Computed values

an O-O dimer formed by self-trapped holes (peroxide, defect charge +2) in an amorphous oxide with cation ratio In:Ga:Zn = 2:1:1 (in a few-Å radius around a VBM O site, initial first shell: 3 Zn at 1.92, 1.98, 2.09 Å and 1 In at 2.13 Å) was studied in HSE06 (relaxed in HSE06) (remark: a learned potential made the glass; not checked against measurements, and a related check on crystals missed; one site in one model), where its effective correlation energy U equals -0.64 eV. V_O near the a-HfO$_2$/1L-WS$_2$ interface (at a depth of 4.2 Å in amorphous HfO$_2$ from interface 1, 3-fold coordinated by Hf) was studied in HISS (remark: one site in one model; a lower structure may be missing; the same calculation in HSE06 missed its lab check), where its U_eff (q = +1) equals -0.01 eV. the N dopant at the O site of amorphous In-Zn-O with cation ratio In:Zn = 5:1 (at an O site with original In–O bond lengths of 2.04, 2.11 and 2.15 Å) was studied in HSE06 (relaxed in HSE06) (remark: a learned potential made the glass; not checked against measurements, and a related check on crystals missed; one site in one model), where its effective correlation energy U equals 0.61 eV. Within HISS, interstitial carbon near the 4H-SiC(1-100)/SiO$_2$ interface (0.9 Å into the 4H-SiC from interface 1, bonded to 3 C at charge +2, bonded to 3 C + 1 Si at charge -4) (remark: one site in one model; includes a wider rearrangement of the stack; the defect moves or rebonds away from this site; the same calculation in HSE06 missed its lab check) is found to have a U_eff (q = +1) of 1.23 eV and a U_eff (q = 0) of 1.27 eV.